Simulation summary

the tetragonal barium tritelluride (100) surface (P$\bar{4}$2$_1$m, no. 113) (11.9 Å film) was studied in GGA-PBEsol, where its E$_{surf}$ equals 0.29 J m-2.
The (001) surface of Cr2VTe4 (C2/m) (6.1 Å film) was studied in PET-OMat-S (machine-learned potential), where its E$_{surf}$ equals 0.56 J m-2.
cubic Al$_4$AsP$_3$ (P$\bar{4}$3m, no. 215) was studied in AM05 (remark: doubtful: it includes the strain energy of another functional's geometry), where its ΔH$_{mix}$ relative to AlP (F$\bar{4}$3m) and AlAs (F$\bar{4}$3m) equals 5.319 meV atom⁻¹.
Within GGA-PBE, the orthorhombic tantalum pentoxide (010) surface (Pmmn, no. 59) (19.7 Å film) is found to have an E$_{surf}$ of 0.63 J m-2.
Within r²SCAN, monoclinic Ga$_3$Al$_2$AsSb$_4$ (Cm, no. 8) is found to have a formation energy of -0.28 eV/atom.
the monoclinic Be$_3$Zn$_3$S$_4$Se$_2$ (010) surface (Cm, no. 8) (5.6 Å film) was studied in GGA-PBE, where its electron affinity equals 3.88 eV.
the tetragonal Co$_2$ZrSi$_2$ (100) surface (I4/mmm, no. 139) (7.4 Å film) was studied in r²SCAN, where its E$_{vac}$ − E$_F$ equals 4.54 eV.
the orthorhombic CuAuTe (010) surface (Cmcm, no. 63) (17.7 Å film) was studied in GGA-PBEsol, where its computed E$_{gap}$ equals 0.00 eV.
the rhombohedral Ga$_5$As$_4$Sb (11$\bar{2}$0) surface (R3m, no. 160) (4.1 Å film) was studied in GGA-PBEsol, where its electron affinity equals 3.64 eV.
Within MACE-MPA-0 (machine-learned potential), the (11-20) surface of Si3C (R3m) (5.1 Å film) is found to have an E$_{surf}$ of 1.10 J m-2.
Within GGA-PBE, the orthorhombic LiAg$_2$Br$_3$ (010) surface (Cmmm, no. 65) (8.4 Å film) is found to have an electron affinity of 3.97 eV.
zincblende gallium phosphide (F$\bar{4}$3m, no. 216) was studied in GGA-PBEsol, where its m$_h$* (harmonic average over directions) equals 0.206 m_0. Experimentally, it has a hole mass of 0.5 m_e (298 K).
Within GGA-PBEsol, a sheet of MnBiSbTe4 is found to have a maximum local spin moment of 4.021 μB.
rhombohedral Si$_4$CGe$_3$ (R3m, no. 160) was studied in GGA-PBEsol, where its density of states within about 0.4 eV of the Fermi energy equals 0.088 states/eV per atom.
Within GGA-PBEsol, the rhombohedral TaCu (11$\bar{2}$0) surface (R$\bar{3}$m, no. 166) (5.5 Å film) (remark: doubtful) is found to have a density of states within about 0.2 eV of the Fermi energy of 0.906 states/eV per atom.
Within MACE-MPA-0 (machine-learned potential), the tetragonal Ti$_2$PtZn (110) surface (P4mm, no. 99) (6.8 Å film) is found to have an E$_{surf}$ of 1.42 J m-2.
Antimony at the niobium position (site 2 of 2) in orthorhombic TaNb$_2$WO$_8$ (Cmm2, no. 35) (12.5% Sb) was studied in r²SCAN, where its density of states within about 0.4 eV of the Fermi energy equals 0.327 states/eV per atom.
cubic Ge$_5$C$_3$ (P$\bar{4}$3m, no. 215) was studied in r²SCAN, where its Hill-averaged shear modulus G$_H$ equals 108.5 GPa, its Young's modulus E in the Hill approximation equals 257.7 GPa, its ω$_{max}$(Γ) of the simulation cell equals 615.0 cm^-1, its enthalpy of mixing ΔH$_{mix}$ with respect to pure Fd$\bar{3}$m carbon and Fd$\bar{3}$m germanium equals 571.6 meV atom⁻¹, its Hill-averaged Poisson ratio equals 0.188 and its theoretical Vickers hardness (H$_v$, empirical model) equals 16.38 GPa.
the orthorhombic TaNb$_5$P$_6$ (010) surface (Imm2, no. 44) (15.1 Å film) was studied in GGA-PBE, where its E$_{vac}$ − E$_F$ equals 4.59 eV.
the tetragonal In$_2$WO$_6$ (001) surface (P4$_2$/mnm, no. 136) (9.6 Å film) was studied in HSE, where its computed E$_{gap}$ equals 2.83 eV.
tetragonal Sr$_2$TiSnO$_6$ (I4/m, no. 87) was studied in GGA-PBE, where its lattice parameter a equals 5.655 Å, its length of lattice vector c equals 8.117 Å, its mass per unit volume equals 5.601 g/cm^3, its mean NN distance equals 2.117 Å and its minimum atomic pair distance r$_{min}$ equals 1.977 Å.
the tetragonal HZO (110) surface (I4$_1$/a, no. 88) (7.1 Å film) was studied in r²SCAN, where its electron affinity equals 2.02 eV.
the 4H-silicon carbide (10$\bar{1}$0) surface (5.3 Å film, hydrogen-capped) was studied in GLLB-SC, where its computed E$_g$^dir equals 5.006 eV. Experiment gives bulk SiC (cubic, F-43m) a smallest direct gap of 6.0 eV (300 K).
Sn4Ge4SSe5Te2 (Pm) was studied in optB88-vdW, where its effective mass of electrons equals 0.29 m_0.
Within GGA-PBE, trigonal CrGeTe$_2$ (P$\bar{3}$m1, no. 164) is found to have a V/N of 25.5 Å^3/atom.
Ge substituting for P (next to 3 Al and 1 In) in CuPt-ordered InAlP2 (R3m) (1 in 14) was studied in r²SCAN (remark: doubtful: it includes the strain energy of another functional's geometry), where its substitution energy E$_{sub}$ equals 2.22 eV.
orthorhombic Zn$_3$Cd$_2$S$_4$Te (Imm2, no. 44) was studied in GGA-PBEsol, where its V/N equals 22.9 Å^3/atom.
orthorhombic Sn$_3$Si$_3$Ge$_{10}$ (Imm2, no. 44) was studied in AM05+U, where its computed HOMO-LUMO energy gap ΔE$_{HL}$ equals 0.000 eV.
Within GGA-PBE, aluminum at the magnesium position in monoclinic magnesium metasilicate (C2/m, no. 12) (1 in 6) is found to have a lattice parameter a of 11.13 Å, a b-axis length of 2.865 Å, a length of lattice vector c of 6.301 Å, an average distance from the dopant site to its 6 nearest neighbors of 2.194 Å and a change in cell volume per atom of 2.451 %.
Within r²SCAN, the trigonal Mg$_2$SnS$_3$ (10$\bar{1}$0) surface (P$\bar{3}$m1, no. 164) (9.8 Å film) is found to have an E$_{surf}$ of 0.68 J m-2.
Within GGA-PBE, a (0001)-oriented slab of bismuth (about 8 Å thick) is found to have a computed E$_{gap}$ of 0.00 eV.
Within PBE0@PBE, the monoclinic InGa$_2$Al$_2$As$_5$ (010) surface (Cm, no. 8) (6.2 Å film) is found to have a computed E$_{gap}$ of 1.69 eV.